DD-r2SCANH with spin-orbit coupling predicts that Y3Sr2Ba4Sb3O18 (P1) has an energy by which the lowest direct gap exceeds the band gap with the DD-r2SCANH functional of 0.00 eV.
r2SCAN+DMFT at 600 K with a fixed double counting, paramagnetic gives Heusler SnMnNi2 (Fm-3m) (double counting: fixed, kelvin: 600) a gap in the paramagnetic DMFT spectral function of 0.0 eV, a largest long-lived local moment of the paramagnet along a single axis from dynamical mean-field theory of 3.57 μ_B and a largest instantaneous local magnetic moment along one axis from DMFT of 3.71 μ_B.
r2SCAN+rVV10 gives LuNbGe (P4/nmm) (remark: the magnetic order is undecided) a maximum local moment m_max of 0.18 μ_B, a volume magnetization μ0M of 0.13 T, an unsigned degree of spin polarisation at EF of 28 % and a ferromagnetic stabilization energy relative to the lowest competing magnetic order of 2 meV per magnetic atom.
r2SCAN predicts that the (110) surface of Zn4Te3Se (P-43m) has a surface energy per unit area of 0.3 J m⁻².
r2SCAN gives In7Te10 (R32) a crystallographic density Dx of 5.34 g/cm³, a decomposition energy (negative if stable) of -4 meV per atom and a cohesive energy (E_coh) of 2.78 eV per atom.
r2SCAN+rVV10 predicts that Bi3SbSe6 (P2_1/m) has a crystallographic density Dx of 6.94 g/cm³, a decomposition energy (negative if stable) of 24 meV per atom and a cohesive energy (E_coh) of 3.04 eV per atom.
r2SCAN predicts that Fe5Si3O12 (Cc) has a magnetic moment of 0.0 μB/atom.
HSE06 predicts that a neutral O vacancy in orthorhombic LaGaO3 (Pnma) (O-rich) has an energy of formation of 5.5 eV.
HSE06 predicts that Ba6Mn5O16 (Cmce) has a calculated E_gap of 3.7 eV.
r2SCAN predicts that the (211) face of InCu2La2 (P4/mbm) has a surface energy per unit area of 1.0 J m⁻².
r2SCANh predicts that a neutral sulfur-site vacancy (VS) in IrKS2 (R-3m) has a vacancy-induced change in total magnetic moment of 0.00 μ_B.
r2SCAN gives PdMgSr (Pnma) a calculated E_gap of 0.0 eV.
r2SCAN+rVV10 gives calcite-type aluminium orthoborate a modulus of elasticity in shear of 156 GPa and an E-modulus of 381 GPa.
PBEsol gives the (10-1) face of η2-AlCu (C2/m) a WF of 4.4 eV.
HSE06 predicts that CuY2Te (Cmcm) has an average volume per atom of 26 Å³/atom.
r2SCAN gives a neutral oxygen-site vacancy (VO) in aluminium niobate (Pbcn) a vacancy-induced change in total magnetic moment of 0.00 μ_B.
the study of a defect (r2SCAN, against HSE06's band edges, with one trapped carrier's self-interaction removed) gives gallium at the hafnium position (GaHf) in SnHfS3 (Pnma) a defect formation enthalpy at mid-gap EF under the growth conditions most favourable to the defect of 0.91 eV.
r2SCAN+rVV10 predicts that Pr6P5 (C2/m) has a modulus of elasticity in shear of 43 GPa and an E-modulus of 107 GPa.
r2SCAN gives LiInCr4S8 (F-43m) a crystallographic density Dx of 3.68 g/cm³, a decomposition energy (negative if stable) of -31 meV per atom and a cohesive energy (E_coh) of 4.07 eV per atom.
r2SCAN+rVV10 predicts that PdTa2S6 (C2/m) has a crystallographic density Dx of 6.25 g/cm³, a decomposition energy (negative if stable) of -29 meV per atom and a cohesive energy (E_coh) of 5.38 eV per atom.
the study of doping limits (r2SCAN, against HSE06's band edges) predicts that CaHfN2 (R-3m) has an n-type Fermi-level limit below EC of -1.34 eV, a lowest Fermi level attainable by p-type doping, referenced to the VBM of 0.42 eV and a min(n-type doping limit below CBM, p-type doping limit above VBM) of -1.34 eV.
r2SCAN predicts that RuCaO4 (I4_1/a) has a magnetic moment of 0.0 μB/atom.
r2SCAN gives TmAl2 (Fd-3m) (remark: 4f levels left out) a calculated E_gap of 0.0 eV.
r2SCANh predicts that ordered Mg0.125Zn0.875TiN2 (P1) has an average volume per atom of 12 Å³/atom.